Calculated properties

According to HSE06 (partly with r2SCAN force constants) + T-matrix and Boltzmann transport, an As interstitial defect (As(i)) in monoclinic gallia (q = +5, defect density 1×10²⁰ cm⁻³, without phonon-carrier scattering, orientational average) (remark: the same calculation in r2SCAN missed its lab check on dopants that give free carriers; the defect's scattering is probably a little low) has a lattice thermal conductivity at 300 K (free paths limited by boundaries to 20 nm) of 3.78 W/(m K), a lattice thermal conductivity at 300 K (free paths limited by boundaries to 100 nm) of 5.37 W/(m K) and a lattice thermal conductivity at 300 K (free paths limited by boundaries to 1000 nm) of 7.97 W/(m K).